Calculated properties

compound & symmetry & case & functional & remark & result & experiment \\
\hline
Sr3CaMn2O8 & P4mm, tetragonal & - & r²SCAN+U & without LO-TO splitting & top optical phonon 646 cm-1 & - \\
SmAg2Si2 & I4/mmm, tetragonal & - & r2SCAN & - & plasma energy (a) 4.5 eV; plasma energy (c) 4.1 eV & - \\
Ca4BiSbO & I4mm & - & r2SCAN & - & refractive indices for light polarised (across c) 2.894; refractive indices for light polarised (along c) 2.781 & - \\
NaBeAs & P63/mmc & - & HSE06 + SOC & - & undoped Seebeck coefficient with scattering by density of states (900 K) 647 μV/K & - \\
OII-HfO2 & - & p-type conduction & HSE06 + SOC & - & Seebeck coefficient at 300 K (doping 1e+18 per cm³) 594 μV/K; Seebeck coefficient at 300 K (doping 1e+19 per cm³) 400 μV/K; Seebeck coefficient at 300 K (doping 1e+20 per cm³) 233 μV/K; Seebeck coefficient at 300 K (doping 1e+21 per cm³) 127 μV/K & - \\
YWN3 & R3c & - & r²SCAN + SOC & - & undoped Seebeck coefficient with scattering by density of states (900 K) -754 μV/K & - \\
Hf2ZrNi4Bi4 & I-42m, tetragonal & conduction-band electrons & HSE06 + SOC & - & Seebeck coefficient at 300 K (doping 1e+18 per cm³) -481 μV/K; Seebeck coefficient at 300 K (doping 1e+19 per cm³) -291 μV/K; Seebeck coefficient at 300 K (doping 1e+20 per cm³) -141 μV/K; Seebeck coefficient at 300 K (doping 1e+21 per cm³) -47 μV/K & - \\
ordered ZnTe0.125Se0.875 & F-43m, cubic & - & r2SCAN & - & static permittivity 9.7 & - \\
NaClO3 & P213, cubic & - & r2SCAN & - & elastic constant (C11) 58.6 GPa; elastic constant (C12) 16.5 GPa; elastic constant (C44) 12.8 GPa & C11 = 49.2 GPa (cubic, single crystal, 298 K), C12 = 13.9 GPa (single crystal, 299 K), C44 = 11.8 GPa (cubic, single crystal) \\
PbP7 & P21/c & holes & r²SCAN + SOC & The undoped crystal's own electrons and holes change the coefficient by 10 μV/K or more up to 10¹⁸ per cm³ at 900 K, and the second set's often at heavier doping and lower temperature too. Those values hang on the gap, and on giving electrons and holes the same relaxation time. r2SCAN usually makes a gap too narrow. HSE06 gives these bands a gap of 1.21 eV & Seebeck coefficient at 900 K (doping 1e+18 per cm³) 477 μV/K; Seebeck coefficient at 900 K (doping 1e+19 per cm³) 423 μV/K; Seebeck coefficient at 900 K (doping 1e+20 per cm³) 232 μV/K; Seebeck coefficient at 900 K (doping 1e+21 per cm³) 59 μV/K & - \\
La4N2SeS2 & C2/m & - & r²SCAN and r²SCAN+rVV10 & - & static permittivity 19.6 & - \\
D023 MnPd3 & I4/mmm & - & r2SCAN & - & mean on site force constant (Mn) 94 N/m; mean on site force constant (Pd) 136 N/m & - \\